DFT results

formula	case	functional	remark	result
free-standing (001) slab of polar orthorhombic (Pca21) ZrO₂ with 6 cation layers	polar axis c, with 1 × (O replaced by 2 Cl) on each face per 27 Å² cell, faces named by its polarization as cut	PBEsol on r2SCAN+rVV10 geometries	not checked against measurements; the film left that phase as it relaxed, and what it became depends on the search; rough, as the bare film leaves this phase	total-energy change per oxygen atom of the bare film replaced by 2 Cl, with uptake of HCl and release of H₂O (exothermic if negative) -0.819 eV
vacuum-separated Hf₀.₅Zr₀.₅O₂ (100) slab containing 6 cation planes and constructed from the antipolar orthorhombic structure (space group Pbca)	indexed on a 10.0 × 5.2 × 5.1 Å cell, Hf and Zr in alternate planes, with 2 NH3 taken up on each face per 27 Å² cell	one-shot HSE06 on r2SCAN+rVV10 orbitals and geometries	not checked against measurements; the bare film is only metastable	binding energy per adsorbed NH₃ relative to the pristine film (negative for favorable binding) -1.019 eV
free-standing (101) slab of polar orthorhombic (Pca21) HfO₂ with 8 cation layers	polar axis c, with 1 × (OH⁻ added on the positive face and H⁺ added on the negative face) per 36 Å² cell	PBEsol on r2SCAN+rVV10 geometries	not checked against measurements; the bare film is only metastable	E_ads per charge pair put on the faces of the bare film by taking up H₂O (negative if favourable) -3.276 eV
6-cation-layer free-standing (0001) slab of hexagonal wurtzite AlN (P63mc)	2×2 cell, with 2 × (NH2⁻ added on the positive face and H⁺ added on the negative face) per 33 Å² cell	r2SCAN on r2SCAN+rVV10 geometries	not checked against measurements; unsure, as the film's gap is nearly or fully closed in r2SCAN+rVV10; includes the effect of the field from its faces' net charge; the bare film is only metastable	E_ads per charge pair put on the faces of the bare film by taking up NH₃ (negative if favourable) -5.225 eV